{"formula": "TiRh3", "sg": "Pm-3m", "xc": "mBEEF", "density of states N(E) averaged over approximately E_F ± 0.4 eV [states/eV per atom]": 0.796}
{"formula": "NbMo5Ir2", "sg": "P-4m2", "case": "neutral Nb vacancy, 32-atom cell", "xc": "DFT-r2SCAN", "density of states N(E) averaged over approximately E_F ± 0.4 eV [states/eV per atom]": 0.952}
{"formula": "TiPd₅Sb", "sg": "#123", "xc": "HSEsol", "density of states N(E) averaged over approximately E_F ± 0.4 eV [states/eV per atom]": 0.382}
{"formula": "Hf₃Ti₂C₂N₃", "sg": "#44", "case": "point defect Vac_C× (next to 2 Hf and 4 Ti), 50-atom cell", "xc": "BEEF-vdW", "density of states N(E) averaged over approximately E_F ± 0.4 eV [states/eV per atom]": 0.315}
{"formula": "3R-TaS₂", "xc": "optPBE-vdW", "density of states N(E) averaged over approximately E_F ± 0.4 eV [states/eV per atom]": 0.653}
{"formula": "Pd₄AuIn₃", "sg": "#123", "case": "point defect In_Pd× (site 2 of 2), 32-atom cell", "xc": "HSE12", "density of states N(E) averaged over approximately E_F ± 0.4 eV [states/eV per atom]": 0.258}
{"formula": "CaRhAl₅", "sg": "#123", "xc": "DFT-HSE06", "density of states N(E) averaged over approximately E_F ± 0.4 eV [states/eV per atom]": 0.299}
{"formula": "Ta₆GeSe₁₁", "sg": "#189", "case": "close pair", "xc": "rVV10", "density of states N(E) averaged over approximately E_F ± 0.4 eV [states/eV per atom]": 0.697, "pairwise interaction energy ΔE_int (positive = repulsive) [eV]": -0.425}
{"formula": "CaAgAl₆", "sg": "#123", "xc": "DFT-r2SCAN", "density of states N(E) averaged over approximately E_F ± 0.4 eV [states/eV per atom]": 0.227}
{"formula": "V2W2CN3", "sg": "Fmm2", "case": "neutral V vacancy, 24-atom cell", "xc": "DFT-r2SCAN", "density of states N(E) averaged over approximately E_F ± 0.4 eV [states/eV per atom]": 0.266}
{"formula": "Cu₃AsS₄", "sg": "#215", "case": "point defect In_As, 1 in 4", "xc": "DFT-r2SCAN", "density of states N(E) averaged over approximately E_F ± 0.4 eV [states/eV per atom]": 0.413}
{"formula": "Rh2AlGaGe", "sg": "Cm", "xc": "OFR2", "density of states N(E) averaged over approximately E_F ± 0.4 eV [states/eV per atom]": 0.446}
{"formula": "W2Mo5CrN8", "sg": "P3m1", "case": "P substituting for N (site 2 of 8), 3.12% P", "xc": "DFT-r2SCAN", "density of states N(E) averaged over approximately E_F ± 0.4 eV [states/eV per atom]": 0.448}
{"formula": "Ca6Ag16N", "sg": "Im-3m", "case": "Zr substituting for Ca, 1 in 12", "xc": "DFT-PBEsol", "density of states N(E) averaged over approximately E_F ± 0.4 eV [states/eV per atom]": 0.416}
{"formula": "CePd2Zn3", "sg": "P6/mmm", "xc": "DFT-PBEsol", "density of states N(E) averaged over approximately E_F ± 0.4 eV [states/eV per atom]": 1.825, "degree of spin polarisation around E_F [%]": 40.89, "maximum atom-resolved spin moment [μ_B]": 0.586}
{"formula": "Sc₄Ru₃In", "sg": "#123", "xc": "vdW-DF-C09", "density of states N(E) averaged over approximately E_F ± 0.4 eV [states/eV per atom]": 0.532}
{"formula": "YCu₃P₂", "sg": "#164", "case": "point defect Zn_Cu (7-fold site), 16.7% Zn", "xc": "DFT-PBEsol", "density of states N(E) averaged over approximately E_F ± 0.4 eV [states/eV per atom]": 0.238}
{"formula": "MgNi₄Sb", "sg": "#216", "case": "point defect Ag_Mg, 1 in 4", "xc": "MS-B86bl", "density of states N(E) averaged over approximately E_F ± 0.4 eV [states/eV per atom]": 0.938}
{"formula": "A15 V₃Pt", "sg": "#223", "case": "point defect Co_Pt, 1 in 8", "xc": "DFT-HSE06", "density of states N(E) averaged over approximately E_F ± 0.4 eV [states/eV per atom]": 0.795}
{"formula": "LuCoH₃", "sg": "#63", "case": "point defect Vac_H× (4-fold site), 30-atom cell", "xc": "DFT-HSE06", "density of states N(E) averaged over approximately E_F ± 0.4 eV [states/eV per atom]": 0.104}
{"formula": "BaPdZnSb2", "sg": "Cmme", "case": "Bi substituting for Sb (4-fold site), 1 in 12", "xc": "r2SCAN+rVV10", "density of states N(E) averaged over approximately E_F ± 0.4 eV [states/eV per atom]": 0.278}
{"formula": "Ca₂MgCoRh", "sg": "#15", "xc": "optB88-vdW+SOC", "density of states N(E) averaged over approximately E_F ± 0.4 eV [states/eV per atom]": 0.750, "maximum atom-resolved spin moment [μ_B]": 1.035, "largest single-atom μ_orb (magnitude) [μ_B]": 0.065}
{"formula": "Ca₂Mg₃Zn", "sg": "#166", "xc": "r2SCAN+SOC", "density of states N(E) averaged over approximately E_F ± 0.4 eV [states/eV per atom]": 0.603}
{"formula": "Zn2In2GaGe", "sg": "P1", "xc": "DFT-HSE06", "density of states N(E) averaged over approximately E_F ± 0.4 eV [states/eV per atom]": 0.318}